DFT results

PbZrO₂Se [P4/mmm, tetragonal], at 3 GPa | GGA-PBE | m_h* (harmonic average over directions): 0.181 m₀
Sr₃HfZr₂O₉ [P4/mmm, tetragonal], +2% uniaxial strain along [001], other dimensions held | r²SCAN | m_h* (harmonic average over directions): 1.327 m₀ | energy difference ΔE with respect to the unstrained lattice: 5.566 meV atom⁻¹ | longitudinal stress in uniaxial tension (+) or compression (−): 6.368 GPa
Ca₂TiPbO₆ [Fm-3m, cubic] | LAK | m_h* (harmonic average over directions): 1.226 m₀
PaOBr3 [C2/m] | r2SCAN+D3(BJ) (remark: doubtful) | m_h* (harmonic average over directions): 2.185 m₀
Ga₃AlO₆ [Cm, monoclinic], -2% uniaxial strain along [010] | GGA-PBEsol | m_h* (harmonic average over directions): 3.008 m₀ | energy difference ΔE with respect to the unstrained lattice: 3.872 meV atom⁻¹ | longitudinal stress in uniaxial tension (+) or compression (−): -6.062 GPa
BiCl3, sheet, -0.8% uniaxial strain in its plane, at right angles to a shortest lattice vector | LDA (remark: doubtful) | m_h* (harmonic average over directions): 3.229 m₀
BaSrHfSnO₆ [Pmmm, orthorhombic], +0.8% uniaxial strain along [010] | r²SCAN (remark: doubtful) | m_h* (harmonic average over directions): 1.202 m₀
Mo₄S₇Se [P3m1, trigonal], at 1 GPa | GFN1-xTB (tight binding) (remark: doubtful: it relaxed to a cell whose proportions differ from the given one's by over 8%) | m_h* (harmonic average over directions): 1.044 m₀